LuCu2Tl (space group Fm-3m) / vdW-DF-cx / lowest optical phonon at the zone centre (negative if imaginary) 120.0 cm⁻¹
AgCoO2 (silver cobalt oxide) (space group R-3m, no. 166), +1.5% [0001] uniaxial strain, lateral dimensions fixed / r2SCAN meta-GGA / lowest optical phonon at the zone centre (negative if imaginary) 87.45 cm⁻¹
wurtzite SiGe (space group P63mc), +1.6% biaxial strain in the (10-10) plane / GFN1-xTB (tight binding) / lowest optical phonon at the zone centre (negative if imaginary) 65.62 cm⁻¹
In2CS (space group P3m1, no. 156) / PET-OMat-S (machine-learned potential) / lowest optical phonon at the zone centre (negative if imaginary) 68.86 cm⁻¹
ZrSiC2 (space group P6_3mc, no. 186) / DFT (PBE) / lowest optical phonon at the zone centre (negative if imaginary) 46.44 cm⁻¹
ThRu2Ge2 (thorium ruthenium germanide) (space group I4/mmm, no. 139), +1.6% [110] uniaxial strain, lateral dimensions fixed / PET-OMat-S (machine-learned potential) / lowest optical phonon at the zone centre (negative if imaginary) 75.62 cm⁻¹
In6As5N (space group P31m, no. 157) / DFT-LDA / lowest optical phonon at the zone centre (negative if imaginary) 42.92 cm⁻¹
In4CdAs4Te (space group R3m, no. 160) / DFT (PBE) / lowest optical phonon at the zone centre (negative if imaginary) 25.16 cm⁻¹
intermetallic TiMo (space group Cmmm, no. 65), uniaxially strained by +2% along [001] / EAM (force field) (remark: doubtful: it relaxed to a cell whose proportions differ from the given one's by over 8%) / lowest optical phonon at the zone centre (negative if imaginary) 104.5 cm⁻¹
ZnSnO3 (zinc metastannate) (space group Cm, no. 8) / MACE-MPA-0 (machine-learned potential) / lowest optical phonon at the zone centre (negative if imaginary) 66.29 cm⁻¹
WSiGe (space group P3212), +1.5% uniaxial strain along [0001], other dimensions held / DFT (PBEsol) / lowest optical phonon at the zone centre (negative if imaginary) 125.0 cm⁻¹
hcp copper / DFT (PBE) / lowest optical phonon at the zone centre (negative if imaginary) 98.67 cm⁻¹
smithsonite (zinc carbonate) (space group R-3c, no. 167), biaxial ε∥ = +0.8%, (0001) plane / DFT (PBEsol) / lowest optical phonon at the zone centre (negative if imaginary) 143.3 cm⁻¹ / mean electronic relative permittivity 3.518 / long-wavelength refractive index (mean over directions) 1.876 / birefringence (extraordinary less ordinary index) -0.260; vs experimental value: unstrained ZnCO3 (R-3c): refractive index = 1.7; unstrained ZnCO3 (smithsonite, R-3c): size of the birefringence = 0.23 (at 589 nm)
Sc4ZnPb (space group P-6m2) / SevenNet-0 (machine-learned potential) / lowest optical phonon at the zone centre (negative if imaginary) 29.64 cm⁻¹
Ga2InNAs2 (space group P3m1, no. 156) / PET-OMAD-S (machine-learned potential) / lowest optical phonon at the zone centre (negative if imaginary) 39.13 cm⁻¹
antifluorite lithium selenide / DFT (PBE) / lowest optical phonon at the zone centre (negative if imaginary) 268.7 cm⁻¹ / mean electronic relative permittivity 4.335 / long-wavelength refractive index (mean over directions) 2.082 / birefringence (extraordinary less ordinary index) 0.000